Compound  Symmetry  System  Theory  Result
bcc vanadium  -  biaxial ε$_{∥}$ = -1%, (111) plane  TM  density of states within about 0.2 eV of the Fermi level 1.785 states/eV per atom; mean Fermi velocity 3.886 10⁵ m/s; energy relative to the unstrained cell 0.098 meV/atom; mean in-plane stress, positive in tension -0.508 GPa
cubic iron disilicide  Fm-3m, No. 225  under biaxial strain of +1.5% in the (111) plane, other dimensions fixed  HSE06  density of states within about 0.2 eV of the Fermi level 0.607 states/eV per atom; mean Fermi velocity 6.675 10⁵ m/s
L21 MnCo$_{2}$Al  -  biaxial ε$_{∥}$ = -0.75%, (001) plane  PBEsol  density of states within about 0.2 eV of the Fermi level 0.519 states/eV per atom; mean Fermi velocity 1.531 10⁵ m/s; spin polarisation near the Fermi level 85.34 %; largest spin moment on one atom 2.593 μB; magnetocrystalline anisotropy (positive for an easy axis) 0.015 meV/atom; magnetocrystalline anisotropy per volume (positive for an easy axis) 0.220 MJ/m³
TiGa3  Pm-3m  on the lattice of TiAl3  r²SCAN  density of states within about 0.2 eV of the Fermi level 0.539 states/eV per atom; mean Fermi velocity 5.811 10⁵ m/s